Calculated properties

hybrid DFT (HSE06) run on Mg3Pt3Al2 (P63/mcm) finished: density of states within about 0.4 eV of the Fermi energy = 0.304 states/eV per atom
LDA (VWN) run on monoclinic CaAuGa intermetallic (No. 12) finished: density of states within about 0.2 eV of the Fermi energy = 0.498 states/eV per atom